Simulation summary

At the DFT-PBEsol level, Zn substituting for Al (site 3 of 5) in Al5P2As3 [R3m] (1 in 15) (remark: doubtful: it relaxed to a cell whose proportions differ from the given one's by over 8%) shows a substitution energy of 1.23 eV.
At the PET-OMAD-S (machine-learned potential) level, Mo substituting for W in TiWCS [P-6m2] (1 in 8) shows a substitution energy of -0.55 eV.
At the PET-OMat-S (machine-learned potential) level, Sb substituting for Sn in alpha-SnO [P4/nmm] (1 in 16) (remark: doubtful: it includes the strain energy of another functional's geometry) shows a substitution energy of 1.04 eV.
At the PBE+D3(BJ) level, an antimony-on-selenium substitution (Sb_Se) (site 1 of 4) in WMoS2Se2 [Pm] (1 out of 8) shows a substitution energy of 1.91 eV.
At the DFT-PBEsol level, a cadmium-on-gallium substitution (Cd_Ga) in In2GaAlO6 [R3] (1 out of 4) shows a substitution energy of 4.10 eV.
According to DFT (LDA), an indium-on-lead substitution (In_Pb) in galena (lead sulphide) (1 out of 16) (remark: doubtful: it includes the strain energy of another functional's geometry) has a substitution energy of 0.47 eV.
According to rev-vdW-DF2, an antimony-on-tin substitution (Sb_Sn) in SnGe5Si2 [P3m1] (1 out of 4) has a substitution energy of 0.42 eV.
At the revPBE level, Sc substituting for Hf (site 1 of 2) in Hf3ZrO8 [Pmm2] (1 in 6) (remark: doubtful: it includes the strain energy of another functional's geometry) shows a substitution energy of 2.62 eV.
At the DFT-PBEsol level, a vanadium-on-tungsten substitution in Li2ZrWO6 [R3] (1 out of 4) shows a substitution energy of 2.30 eV.
According to DFT-PBE, a tin-on-tantalum substitution (Sn_Ta) in chromium(III) tantalate [Cmmm] (-3% biaxial strain in the (001) plane ({001} in the parent tetragonal cell), 1/4 doping) has a substitution energy of 4.37 eV.
At the DFT-PBEsol level, F substituting for O (site 1 of 5) in W3MoO12 [Amm2] (1 in 24) (remark: doubtful: it includes the strain energy of another functional's geometry) shows a substitution energy of -1.24 eV.
At the DFT-PBE level, As substituting for Te (next to 3 In and 3 Sb) in a sheet of InSbTe3 (1 in 12) shows a substitution energy of 0.88 eV.
At the PBE+D3(BJ) level, an antimony-on-germanium substitution (Sb_Ge) in Si3C2Ge [P3m1] (1 out of 4) (remark: doubtful) shows a substitution energy of 1.89 eV.
At the MACE-MPA-0 (machine-learned potential) level, a tellurium-on-antimony substitution (Te_Sb) in CuAu-ordered Ga2AsSb (1 out of 8) shows a substitution energy of -0.24 eV.
According to PET-OMAD-S (machine-learned potential), a silicon-on-gallium substitution (Si_Ga) in InGaSc2N4 [P3m1] (1 out of 4) has a substitution energy of -1.09 eV.
According to DFT (LDA), an arsenic-on-sulfur substitution (As_S) (site 1 of 2) in 3R-tungsten(IV) sulfide (1 out of 24) (remark: doubtful: it includes the strain energy of another functional's geometry) has a substitution energy of 2.39 eV.
At the DFT-PBEsol level, a titanium-on-hafnium substitution (Ti_Hf) in ferroelectric orthorhombic hafnium dioxide (1 out of 8) (remark: doubtful) shows a substitution energy of 1.69 eV.
At the PET-OMAD-S (machine-learned potential) level, a magnesium-on-indium substitution (Mg_In) in Y2ScInN4 [C2/m] (1 out of 4) shows a substitution energy of -1.36 eV.
At the DFT-PBEsol level, In substituting for Si (next to 3 Ge, 2 Si and 5 W) in W3GeSi5 [Fmm2] (1 in 15) shows a substitution energy of 2.31 eV.
At the PET-OMat-S (machine-learned potential) level, a lead-on-arsenic substitution (Pb_As) in ThCr2Si2-type BaRh2As2 [I4/mmm] (1 out of 10) shows a substitution energy of 1.21 eV.
According to RPBE, Zn substituting for Al in GaAlP2 [P-4m2] (1 in 8) (remark: doubtful: it includes the strain energy of another functional's geometry) has a substitution energy of 1.45 eV.
According to PET-MAD-S 1.6 (machine-learned potential), Ag substituting for Cu in TiCuAl3 [P3m1] (1 in 6) has a substitution energy of 0.71 eV.
According to DFT-PBEsol, a lanthanum-on-thorium substitution (La_Th) in ThCu2Si2 [I4/mmm] (1 out of 5) has a substitution energy of -0.13 eV.
At the SevenNet-l3i5 (machine-learned potential) level, a phosphorus-on-silicon substitution (P_Si) (site 3 of 3) in CSi7 [R3] (1 out of 28) shows a substitution energy of -0.24 eV.